At the GGA-PBEsol level, titanium manganese oxide (TiMn<sub>2</sub>O<sub>6</sub>) [P-31m, No. 162] (remark: not the ground state; without LO-TO splitting) shows a highest zone-center phonon of 747 cm⁻¹.

According to PET-OMat-S (machine-learned potential), hafnium zirconium titanium nitride (HfZr<sub>3</sub>Ti<sub>2</sub>N<sub>6</sub>) [P-3m1, No. 164] has a bulk modulus of 244 GPa.

At the r²SCAN level, La<sub>2</sub>CuAgPt<sub>4</sub>Zn<sub>4</sub> [P2/m, No. 10] shows a density of 11.50 g/cm³, a mean distance to the nearest neighbour of 2.651 Å, a lattice constant a of 5.452 Å, a lattice constant b of 8.131 Å, a lattice constant c of 5.515 Å and a β of the conventional cell of 118.3 °.

According to vdW-DF3-opt1, Sn<sub>4</sub>TiS<sub>4</sub>Se<sub>6</sub> [P3m1, No. 156] ((0001) biaxial strain, ε = +2.25%) has a calculated band gap of 0.15 eV.

According to BEEF-vdW, the Ag-Hg compound Ag<sub>4</sub>Hg [Immm, No. 71] has a lowest optical phonon at the zone centre (negative if imaginary) of 40.49 cm⁻¹.

At the GGA-PBEsol level, scandium indium yttrium nitride (Sc<sub>4</sub>InYN<sub>6</sub>) [C2/m, No. 12] shows a hole mass (harmonic mean over directions) of 0.469 m_e, a shear modulus (Hill average) of 132.6 GPa, a Young's modulus (Hill average) of 324.7 GPa, a Poisson's ratio (Hill average) of 0.224 and a longitudinal speed of sound in a polycrystal of 8.292 km/s.

At the TASK level, barium magnesium platinum oxide (BaMgPt<sub>2</sub>O<sub>6</sub>) [Amm2, No. 38] shows a calculated band gap of 1.34 eV.

According to r²SCAN, lutetium sulfide (Lu<sub>2</sub>S<sub>3</sub>) [R-3, No. 148] has a static dielectric constant of 13.8.